First-principles data

| Crystal | System | Functional | Remark | Result |
|---|---|---|---|---|
| substitutional zinc on an nickel site in a-Ni50Zr50 | avg. over sites | r²SCAN | not checked against measurements; a learned potential made the glass; only 1 site gave a value; sites were chosen for an easy hop of the host's atom | impurity–vacancy binding energy with a neighboring V_Ni (positive values mean attraction) -0.01 eV; Em into a neighbouring V_Ni 0.54 eV |
| substitutional beryllium on an nickel site in a-Ni55W45 | avg. over sites | RPBE on r2SCAN geometries | not checked against measurements; a learned potential made the glass; only 2 sites gave a value; sites were chosen for an easy hop of the host's atom | impurity–vacancy binding energy with a neighboring V_Ni (positive values mean attraction) -0.06 eV; Em into a neighbouring V_Ni 0.97 eV |
| substitutional tin on an nickel site in a-Ni50Zr50 | avg. over sites | PBEsol on r2SCAN geometries | not checked against measurements; a learned potential made the glass; some hops differ from the host atom's; only 2 sites gave a value; sites were chosen for an easy hop of the host's atom | impurity–vacancy binding energy with a neighboring V_Ni (positive values mean attraction) 0.43 eV |
| substitutional platinum on an nickel site in a-Ni55W45 | avg. over sites | RPBE on r2SCAN geometries | not checked against measurements; a learned potential made the glass; only 1 site gave a value; sites were chosen for an easy hop of the host's atom | impurity–vacancy binding energy with a neighboring V_Ni (positive values mean attraction) -0.03 eV; Em into a neighbouring V_Ni 1.90 eV |
| Ag on Ni's site in amorphous Ni60Nb40 | mean over sites | RPBE on r2SCAN geometries | not checked against measurements; a learned potential made the glass; only 1 site gave a value; sites were chosen for an easy hop of the host's atom | impurity–vacancy binding energy with a neighboring V_Ni (positive values mean attraction) 0.24 eV; Em into a neighbouring V_Ni 0.06 eV |
| substitutional lithium on an nickel site in a-Ni50Ta50 | avg. over sites | RPBE on r2SCAN geometries | not checked against measurements; a learned potential made the glass; only 2 sites gave a value; sites were chosen for an easy hop of the host's atom | impurity–vacancy binding energy with a neighboring V_Ni (positive values mean attraction) -0.25 eV |